crystal & symmetry & case & experiment & functional & remark & result \\
\hline
CrLaNaO$_4$ & P4/nmm & - & - & PBE+U & - & V/N 13.1 A^3/atom \\
CuF$_2$MnO$_2$ & P2$_1$/c & - & - & PBE+U & - & V/N 10.7 A^3/atom \\
BNiZn & Pmn2$_1$ & - & - & WC & - & DOS within ~0.2 eV of E$_F$ 0.345 states/eV per atom \\
Cd$_2$MgO$_6$Zn$_3$ & Cm & (100) plane strained biaxially by +1% & - & DFT (PBE) & - & V/N 13.9 A^3/atom \\
GeP$_8$Si$_5$ & Pm & - & - & DFT (PBE) & - & average distance from the P site to its 3 nearest neighbors 2.283 Å \\
Pt2Co3Ge2Si3 & P3m1 & - & - & DFT (PBEsol) & - & volumetric mass density 8.908 g/cm3; mean nearest-neighbour distance 2.353 Å; lattice parameter a 3.587 Å; cell length c 13.32 Å; mean distance between the Co site and its first-shell neighbors 2.447 Å \\
CaCdS$_3$Zn & P3m1 & - & - & DFT (PBE) & - & volumetric mass density 3.387 g/cm3; mean nearest-neighbour distance 2.487 Å; lattice parameter a 4.144 Å; cell length c 10.35 Å; average distance from the Ca site to its 4 nearest neighbors 2.670 Å \\
N$_2$VW & P-3m1 & - & - & DFT (r2SCAN) & - & DOS within ~0.2 eV of E$_F$ 0.472 states/eV per atom; average band velocity magnitude at E$_F$ 5.109 10⁵ m/s \\
HgLi$_2$SiTe$_4$ & I-42m & - & - & DFT (PBEsol) & - & computed E$_g$ 0.85 eV \\
Mg3SSeTe & Imm2 & - & - & MACE-MPA-0 (machine-learned potential) & - & E$_f$ -1.17 eV atom⁻¹ \\
CoFe & Imma & - & CoFe (phase not stated): saturation moment per atom 2.4 μB (293 K) & DFT (PBE) & - & net magnetization 2.20 μB/atom \\
MoNbSi$_6$V & P2 & - & - & DFT (LDA) & - & DOS within ~0.2 eV of E$_F$ 0.413 states/eV per atom \\
Ag$_2$CaGeO$_4$ & I-42m & ε_[100] = +0.8%, uniaxial & - & DFT (LDA) & - & electron band mass 0.22 m_0 \\
HfSe$_4$Zr & P4/nbm & - & - & DFT (PBEsol) & doubtful: the gap is so narrow that the bands may be inverted & electron band mass 0.51 m_0 \\
Ga2S3 & R-3c & - & Ga2S3 (Cc): band gap 3.2 eV & DFT (PBE) & - & computed E$_g$ 0.26 eV \\
Pd3Ag3Sn2 & Pmm2 & - & - & DFT (r2SCAN) & - & E$_f$ -0.22 eV atom⁻¹ \\
Hf$_2$S$_3$Se$_5$V$_2$ & - & two-dimensional structure & - & DFT (PBEsol) & - & electron work function 5.39 eV \\
In$_2$GaAlS$_5$O & Cm & -3.6% uniaxial deformation along [010] & - & mBJ & - & computed minimum vertical band gap 1.510 eV \\
half-Heusler GeHfPt & F-43m & - & - & DFT (r2SCAN) & - & electron band mass 0.97 m_0 \\
PdSi$_4$TiZr$_2$ & Pm & uniaxial ε_[001] = +4.5%, ε$_⊥$ = 0 & - & AM05 & - & DOS within ~0.2 eV of E$_F$ 0.433 states/eV per atom \\
BiOI & Pnma & - & BiOI (PbFCl type, P4/nmm): band gap 1.8 eV (approximate) & r²SCAN+D3(BJ) & - & computed E$_g$ 2.40 eV \\
NaSbTe$_2$ & R-3m & uniaxial ε_[0001] = +3.6%, ε$_⊥$ = 0 & - & DFT (LDA) & - & electron band mass 0.13 m_0 \\
LiCu6Cd & P4/mmm & - & - & AM05 & doubtful: it relaxed to a cell whose proportions differ from the given one's by over 8% & V/N 12.3 A^3/atom \\
wurtzite CdSe & - & (0001) plane strained biaxially by +1.5% & unstrained CdSe (cadmoselite, P63mc): density 5.6738 g/cm³ (X-ray density); unstrained CdSe (wurtzite, P63mc): a = 4.299, c = 7.011 Å & DFT (PBEsol) & - & lattice parameter a 4.360 Å; cell length c 6.917 Å; volumetric mass density 5.582 g/cm3; mean nearest-neighbour distance 2.642 Å; smallest first-neighbour distance of cadmium 2.642 Å; distance from Cd to its farthest first-shell neighbor 2.646 Å \\
Ge$_4$Si$_3$ & R3m & (0001) plane strained biaxially by -3.6% & - & PET-MAD-S 1.6 (machine-learned potential) & - & V/N 20.4 A^3/atom \\
CoFePtTi & P4mm & uniaxial ε_[110] = +3%, ε$_⊥$ = 0 & - & DFT (PBE) & - & DOS within ~0.2 eV of E$_F$ 0.928 states/eV per atom; average band velocity magnitude at E$_F$ 2.127 10⁵ m/s; spin polarisation in the vicinity of the Fermi level -69.66 %; maximum local spin moment 2.308 μB; axial stress under uniaxial loading (tensile positive) 7.845 GPa \\
FeCo4 & C2/m & - & - & DFT (PBEsol) & - & smallest first-neighbour distance of iron 2.442 Å; distance from Fe to its farthest first-shell neighbor 2.490 Å \\
HfTiS4 & I41/amd & - & - & DFT (PBEsol) & - & lowest ω$_{opt}$(Γ) (< 0 if imaginary) -31.30 cm⁻¹ \\
L21 Co$_2$GeZn & - & - & a = 5.74 Å (MnCu2Al type) & DFT (PBEsol) & - & volumetric mass density 9.374 g/cm3; mean nearest-neighbour distance 2.451 Å; lattice parameter a 5.660 Å; average distance from the Zn site to its 8 nearest neighbors 2.451 Å \\
TiSi7C8 & P3m1 & - & - & GFN1-xTB (tight binding) & - & V/N 11.3 A^3/atom \\
HfTiO4 & I-4m2 & +1.5% biaxial strain in the (001) plane & - & DFT (PBE) & - & energy difference ΔE with respect to the unstrained lattice 4.707 meV atom⁻¹; mean in-plane normal stress in the tension-positive convention 4.036 GPa \\
Hf$_2$N$_2$O & I4/mmm & - & - & DFT (PBE) & doubtful: it includes the strain energy of another functional's geometry & E$_f$ -2.37 eV atom⁻¹ \\